First-principles data

Crystal & System & Functional & Remark & Result \\
\hline
HNMe2 adsorbed on fluorinated α-Al2O3(1-102), with 8.2 terminal F and 8.2 bridging F per nm² & adsorbed without dissociation, 0.82/nm² & r2SCAN+rVV10 & the surface is metastable, as it has a lower form; a bond of the surface opens & shortest bond from adsorbate N to surface Al 1.95 Å; shortest H···F hydrogen-bond distance (adsorbate N-H donor) 1.93 Å; largest Δd(C-N) on adsorption 0.047 Å; largest Δd(C-H) on adsorption -0.016 Å; largest Δd(N-H) on adsorption 0.011 Å \\
CH$_3$CH(CH$_3$)NH on Al-terminated Ni$_2$Al$_3$(10-11) & - & rev-vdW-DF2 & - & shortest N–Al bond length between adsorbate and surface 2.02 Å; internal C-C bond length of the adsorbate 1.53 Å; C–N bond distance in the adsorbate 1.49 Å \\